- HZO (HfZrO$_4$) (Cmmm, No. 65), Si interstitial (Si$_\text{i}$): DD-RSH-CAM nearest-neighbour Si–O distance, charge state +4 1.63 Å, nearest-neighbour Si–O distance, charge state +2 1.66 Å, nearest-neighbour Si–O distance, charge state -2 1.78 Å, nearest-neighbour Si–Hf distance, charge state -4 2.54 Å
- t-zirconium dioxide, substitutional Si impurity at the Zr site (SiZr): DD-RSH-CAM (remark: this charge state isn't settled) nearest-neighbour Si–O distance, charge state -2 1.72 Å, distance of the Si atom from the lattice site, charge -2 0.65 Å